Computed values

- interface-adjacent O vacancy in the Al₂O₃/In₀.₅Ga₀.₅As(001) heterostructure with a cation-terminated In₀.₅Ga₀.₅As surface, 0.1 Å deep in In₀.₅Ga₀.₅As, from interface 1 at its cation-terminated top (001) face bordering Al₂O₃: HISS (remark: one site in one model; one charge is only metastable; the same calculation in HSE06 missed its lab check) ε(+2/0) − E_VBM, In₀.₅Ga₀.₅As -0.13 eV, ε(+1/0) − E_VBM, In₀.₅Ga₀.₅As -0.27 eV, ε(0/-1) − E_VBM, In₀.₅Ga₀.₅As 3.20 eV, ε(0/-2) − E_VBM, In₀.₅Ga₀.₅As 2.33 eV, ε(-1/-2) − E_VBM, In₀.₅Ga₀.₅As 1.46 eV
- fluorine-passivated α-Al₂O₃(0001) with 10.2 fluorine atoms per nm², ligand transfer F* + Sn(acac)2 → acac* + SnF(acac), which hands acac to a top Al atom (originally bonded to 2 O and 2 F), 1.37 nm² surface cell: rev-vdW-DF2//r2SCAN+rVV10 (remark: not checked against measurements; the starting site has a lower form) energy of the most stable bound state found, relative to the separated reactants -2.99 eV, ΔE from the most strongly bound state found to the isolated products 1.65 eV
- fluorinated rutile GeO₂(110) (5.6 nm⁻² terminal F, 5.6 nm⁻² bridging F), etch step *GeF + HCl(g) → *GeF-Cl + H (on 1 O) (HCl splitting its H-Cl bond), 1.07 nm² surface cell: r2SCAN+rVV10 (remark: other bonds change too; sensitive to the slab's thickness; charges from the smooth valence density) total QTAIM charge of the gas-derived atoms at the transition state 0.14 e
- α-cristobalite SiO2(101) with 4.9 NH2 per nm², band of the Si-N stretch of NH bonded to Hf and Si (mixed with the motion of the slab's own bonds; one mode per cell) at the reacting site after the step N-H* + HfCl4 → N-HfCl3* + HCl, 1.6 nm² cell: HSE06-D3(BJ) (remark: not checked against measurements; one of several forms of this termination; the product may have lower forms) IR intensity per cell with the field normal to the surface 200 km/mol
- zinc-blende GeSi in F-43m, Ce on Ge's site: HSE06 (remark: a charge may not be stable; not converged with the cell's size; not checked against measurements) ZPL position for electron capture by a center of charge 0 0.71 eV, Franck–Condon shift for electron capture at charge 0 0.23 eV, mean energy of the phonons coupled to electron capture by a center of charge 0 23 meV, Huang–Rhys factor (lower bound) for electron capture in the 0 charge state 9.8, classical nonradiative multiphonon (NMP) barrier for electron capture in charge state 0 0.24 eV, emission maximum assuming radiative electron capture by a center of charge 0 0.48 eV
- SiC (silicon carbide) in F4̄3m, no. 216, interstitial F at the Si-core 90° Lomer dislocation, Burgers vector 1/2⟨110⟩, line along ⟨110⟩, glide plane (001), core structure: 5/7 ring, one defect per 12.3 Å of line: r2SCAN (remark: not checked against measurements; the crystal between the cell's cores is strongly sheared) core-site defect level (+1/0) above bulk Ev 1.40 eV, charge transition level ε(+1/-1) in the bulk, relative to the VBM 0.71 eV
- interfacial Si dangling bond (O₂Si back-bonds) at the Si(110)/SiO₂ interface, 1.4 Å into the amorphous SiO2 from interface 1, total charge -1, reaction: Si-H → bare Si + H in a nearby bond: r2SCAN + transition-state theory with a kT/h prefactor (remark: one path at one site in one model; the bonds that change differ from those named; more than one step, with one saddle converged; a carrier stays in the bands, so the reacting atoms have another charge; the same calculation in HSE06 missed its lab check) log10 of the ZPE-corrected forward rate constant in s⁻¹ at 125 °C -22.9, log10 of the ZPE-corrected forward rate constant in s⁻¹ at 400 °C -8.1, log10(k_reverse [s⁻¹]) at 125 °C, incl. ZPE 9.4, log10(k_reverse [s⁻¹]) at 400 °C, incl. ZPE 11.1
- O_i near the interfaces of the Hf₀.₅Zr₀.₅O₂/SiO₂/Si(001) stack, 0.7 Å into the amorphous SiO2 from interface 2, the first interface of SiO2 with Hf0.5Zr0.5O2, bonded to 1 Hf + 2 Zr at charge 0, bonded to 1 Hf + 2 Si at charge -2, Fermi level at the VBM of Si, against O2 molecules: HISS (remark: one site in one model; its depth differs with its charge; not checked against measurements) defect formation energy E_f for q = -1 1.73 eV, defect formation energy E_f for q = -2 -0.98 eV
- conversion of adsorbed Hf(NH₃)Cl₂ to adsorbed Hf(HCl)(NH₂)Cl on the Hf/N-terminated HfN(100) surface: harmonic transition-state theory on r2SCAN+rVV10//rev-vdW-DF2 (remark: the same calculation in rev-vdW-DF2 missed its lab check on barriers; only an estimate, as no saddle converged) log10(kf/s⁻¹) at 200 °C -3.9, log10(kf/s⁻¹) at 300 °C -0.9, log10(kf/s⁻¹) at 400 °C 1.2, log10 of the reverse rate constant in s⁻¹ at 300 °C 12.3
- monoclinic hafnia in P2₁/c, no. 14, V_O–Ca_Hf, charge -2, on the O site with 3 Hf at 2.04 to 2.14 Å, atom: O with 2 Hf at 1.96 to 2.05 Å and 1 Ca at 2.20 Å, 2.2 Å from the defect: r2SCAN (remark: the vacancy's electrons may be shared out unevenly) QTAIM atomic charge of O in the ground state -1.29 e, change in O Bader charge relative to the perfect crystal 0.00 e
- CH₂NH(ads) → CHNH(ads) + H(ads) on Al-terminated NiAl(100): optB88-vdW//rev-vdW-DF2 (remark: not checked against measurements) ΔE_rxn (species adsorbed separately) -0.30 eV
- MoCl₅ on an initially clean (101̄0) surface of GaN, molecularly adsorbed at 1.01 per nm²: RPBE-D3//r2SCAN+rVV10 (remark: not checked against measurements; partly dissociated, with a bond stretched by over 18%; at best metastable, as a reacted form is lower in r2SCAN+rVV10) adsorption energy (negative if bound) -3.84 eV
- amorphous indium gallium zinc oxide with an atomic ratio of In:Ga:Zn = 1:4:1, O atom (bonded to 1 In, 2 Ga and 1 Zn; to 2 Ga and 1 Zn without the defect; 3.52 Å from the defect) at an O vacancy holding two H (charge +2; as one H on metal and a hydroxyl; the missing O was bonded to 2 Ga and 1 Zn; nearest metals Ga at 1.8 Å, Ga at 1.9 Å, Zn at 2.6 Å, Ga at 2.9 Å and Ga at 3.7 Å): HSE06 on r2SCAN geometries (remark: such values missed their lab check; a learned potential made the glass; the sign means little, as η is near 1) ¹⁷O quadrupolar coupling constant C_Q -4.15 MHz
- amorphous In-Ga-Zn oxide (In:Ga:Zn = 2:1:3), In atom (bonded to 6 O; 3.75 Å from the defect) at interstitial H (charge -1; as a hydroxyl; nearest metals Zn at 2.3 Å, Zn at 2.4 Å, Zn at 2.5 Å, Zn at 2.6 Å and In at 2.8 Å): HSE06 on r2SCAN geometries (remark: such values missed their lab check, which had only other elements; a learned potential made the glass; metals trap two of the electrons, and in HSE06 such forms are almost never as stable as charge +1; includes a lasting rearrangement of the glass) ¹¹⁵In NMR quadrupolar coupling parameter C_Q -160 MHz
- amorphous Ga-Zn oxide (Ga:Zn = 1:2), Zn atom (bonded to 4 O at 1.92 to 2.22 Å), defect-free, quenched sample 6: LAK on r2SCAN geometries (remark: such values missed their lab check; a learned potential made the glass) ⁶⁷Zn quadrupolar coupling constant C_Q 26.5 MHz
- O₃(ads) → O₂(ads) + O(ads) on Ru(101̄5) at an O precoverage of 8.9 nm⁻², surface cell area 1.35 nm²: optB88-vdW//rev-vdW-DF2 (remark: the same calculation in rev-vdW-DF2 missed its lab check on clean surfaces' barriers; the layer rearranges into a higher form than its reference, and a lower one may exist; the search may have missed a lower arrangement of the layer; the barrier may be far too high, as the top wasn't joined to the reactant; any barrier to entering the layer is left out; no saddle, as the path falls straight to the products) apparent barrier along the proposed path, referenced to the gas-phase reactant -2.41 eV
- m-zirconium dioxide, Cᵢ, total magnetic moment 1 μB for q = +3 and 0 μB for q = +2, metastable configuration at q = +2: r2SCAN (remark: one charge is never the lowest (negative U); such energies were too low in their lab check) photon energy of vertical emission on electron capture at charge +3, if radiative 0.73 eV, vertical defect-to-conduction-band transition energy, initial charge +2 4.04 eV
- gaseous ZnMe(iPr), name: isopropyl(methyl)zinc: binary-encounter-Bethe (BEB) theory on G0W0 levels//ωB97X-D3(BJ) (remark: this method missed its lab check) maximum total electron ionization cross section σ_max 15.5 Å²
- monoclinic HfO2(001) on amorphous SiO2, O vacancy with added N (charge +3; 0.6 Å into the amorphous SiO2 from the interface; nearest its centre are N at 0.0 Å, O at 1.2 Å and Si at 1.9 Å) in a stack: PBEsol on HSE06 geometries (remark: atoms' shifts narrowly missed their lab check; one small model of the interface; includes a wider rearrangement of the stack; atoms move off their sites; the atoms were relaxed in a higher electronic state) O 1s ΔBE due to the defect (initial state, single atom, r = 2.8 Å from the defect centre) 1.16 eV, defect-induced initial-state O 1s binding-energy shift for one atom 3.0 Å from the defect center (lower-valued of 2 site types at that distance) 1.05 eV, initial-state O 1s BE shift due to the defect for the atom with the higher of 2 distinct values 3.0 Å from its center 1.21 eV, O 1s ΔBE due to the defect (initial state, single atom, r = 3.1 Å from the defect centre) 1.17 eV, defect-induced initial-state O 1s binding-energy shift for one atom 3.2 Å from the defect center (lower-valued of 2 site types at that distance) 1.06 eV, initial-state O 1s BE shift due to the defect for the atom with the higher of 2 distinct values 3.2 Å from its center 1.50 eV
- the reaction cyclo[C(CCH3)CHCHCHCH]* → cyclo[C(CCH2)CHCHCHCH]* + H* on Co/Si-terminated CoSi2(110): harmonic transition-state theory on r2SCAN+rVV10//rev-vdW-DF2 (remark: the same calculation in rev-vdW-DF2 missed its lab check on barriers; the surface itself rearranges) log10(kf/s⁻¹) at 200 °C 4.7, log10(kf/s⁻¹) at 300 °C 6.1, log10(kf/s⁻¹) at 400 °C 7.0
- Ir(111), with a quarter layer of O in fcc hollows (2×2), band of the rock of CH2 bonded to two C (mixed with the twist of CH2 bonded to C and Ir; bend of CH bonded to two C and Ru; the higher in wavenumber of 2 such; one mode per cell) at the reacting site after the step Ru(EtCp)2 → C14H17Ru* + H* (Ru(EtCp)2 dissociates at a C-H bond of an ethyl's CH3), 1.0 nm² cell: r2SCAN+rVV10 (remark: the product may have lower forms) relative contribution of the named vibration to the band 38 %
- PtAl₂ (platinum dialuminide) in Fm3̄m, no. 225, freestanding [110]-oriented nanowire, 1.14 nm in diameter,, 25 atoms/cell, cell formula Al₁₆Pt₉: r2SCAN (remark: not checked against measurements) E − E_bulk per atom (0 K, μ of excess atoms set to that of metallic Pt) 0.489 eV per atom, E_excess/A_nominal at 0 K (surplus atoms vs. metallic Pt) 1.31 J/m^2
- non-crystalline Ga-Zn oxide of metal composition Ga:Zn = 2:1, H atom (neighbours Ga at 1.67 Å (which has 3 O), Ga at 1.73 Å (3 O); nearest O at 2.53 and 2.65 Å; H at 2.05 Å) at an O vacancy holding two H (charge 0; as two H on metals; the missing O was bonded to 3 Ga; nearest metals Ga at 1.8 Å, Ga at 2.1 Å, Ga at 2.2 Å, Zn at 3.4 Å and Ga at 3.5 Å): r2SCAN (remark: such values missed their lab check, which had only other elements; a learned potential made the glass) ²H quadrupolar coupling constant (C_Q) 0.094 MHz, quadrupole asymmetry parameter η 0.04
- β-gallium(III) oxide, Alᵢ, N_defect = 1e20 cm^-3, charge state +3, free-carrier scattering omitted: r2SCAN + T-matrix and Boltzmann transport (remark: this method missed its lab check on dopants that give free carriers; the defect's scattering is probably a little low; the longest shear waves are probably too slow) average phonon-defect scattering rate at 1 THz 1.5 ns⁻¹
- unmodified AlN (101̄0) surface, ordered monolayer of the thiol C11H25NS (R-SH → RS* + H*, R = 11-aminoundecyl, H* on a surface anion), molecules packed at 3.24 per nm², 1 to a cell: rev-vdW-DF2 (remark: this kind of calculation missed its lab check) z_max(molecules) − z_max(uncoated surface), excluding H atoms 10.6 Å
- amorphous Ga-Zn oxide (Ga:Zn = 5:1), O atom (bonded to 4 Ga; 3.84 Å from the defect) at interstitial H (charge -1; as a hydroxyl; nearest metals Zn at 2.3 Å, Ga at 2.3 Å, Ga at 2.4 Å, Ga at 2.7 Å and Ga at 3.0 Å): r2SCAN (remark: such values missed their lab check; a learned potential made the glass; metals trap two of the electrons; includes a lasting rearrangement of the glass) ¹⁷O quadrupolar coupling constant C_Q 2.06 MHz, quadrupole asymmetry parameter η 0.67
- single silver atom substituted into the molybdenum lattice 1.4 Å beneath the (100) face: r2SCAN+rVV10 on rescaled rev-vdW-DF2 geometries (remark: the same calculation in rev-vdW-DF2 missed its lab check on pure metals; run without spin, though it may be magnetic) ΔE_sub (Ag from Ag(s), Mo to Mo(s)) 1.60 eV, segregation energy relative to the equivalent site 4.6 Å below the surface (negative if this site is favored) -0.57 eV
- adlayer of Cp on Al/Cu-terminated η2-CuAl(001) (axes b < c < a), surface cell area 1.48 nm²: RPBE//rev-vdW-DF2 (remark: not checked against measurements) average formation energy per adsorbate at a coverage of 0.7 nm⁻², relative to gas-phase CH₄ and H₂ 6.17 eV, average formation energy per adsorbate at a coverage of 1.4 nm⁻², relative to gas-phase CH₄ and H₂ 6.23 eV, average formation energy per adsorbate at a coverage of 2.0 nm⁻², relative to gas-phase CH₄ and H₂ 6.30 eV, average formation energy per adsorbate at a coverage of 2.7 nm⁻², relative to gas-phase CH₄ and H₂ 6.36 eV, average formation energy per adsorbate at a coverage of 3.4 nm⁻², relative to gas-phase CH₄ and H₂ 6.64 eV, average formation energy per adsorbate at a coverage of 4.1 nm⁻², relative to gas-phase CH₄ and H₂ 6.87 eV
- tetragonal (P42/nmc) HfO2 with uncompensated vacancies on 3.12% of the O sites, clamped to the polar phase's (111) plane at +2% biaxial strain, in its own lowest orientation, Hf32O62 cell: HSE06 on r2SCAN+rVV10 geometries (remark: not checked against measurements; the tetragonal cell is distorted, and is tetragonal only on average) computed band gap (counting any defect levels) 2.1 eV
- Ga replacing Hf near the interface of an amorphous HfO₂ layer on amorphous InGaZn₄O₇, 6.0 Å into the amorphous HfO2 from interface 2, at a site bonded to 6 O, Fermi level at the VBM of amorphous InGaZn4O7, against α-Ga and hcp Hf: HISS (remark: one site in one model; a hybrid's energy for a metal is a doubtful reference; not checked against measurements) defect formation energy E_f for q = +2 4.28 eV, defect formation energy E_f for q = +1 4.74 eV, defect formation energy E_f for q = -1 9.26 eV
- (2×1)-reconstructed Si(100) surface with each dimer atom capped by a single H, band of the symmetric Si-Cl stretch of Cl bonded to Si (mixed with the Si-Si stretch of Si bonded to three Cl and Si; motion of the slab's own bonds; one mode per cell) at the reacting site after the step Si-H* + SiCl4 → Si-SiCl3* + HCl, cell area 1.2 nm²: PBEsol (remark: not checked against measurements; the product may have lower forms; less sure, as it couples to atoms that were held; rough, from few k-points) IR band intensity per simulation cell (sum over both field directions parallel to the surface) 3.0 km/mol
- substitutional Ni on the Al site at the Σ5 (310)[001] symmetric tilt grain boundary in L1₂-ordered Al₃Sc, solute on the Al site 1.9 Å away from the interface plane, boundary area of 1.06 nm² per solute atom: r2SCAN (remark: not checked against measurements) energy of the segregated solute minus that of the solute on a substitutional site in bulk Al₃Sc -0.34 eV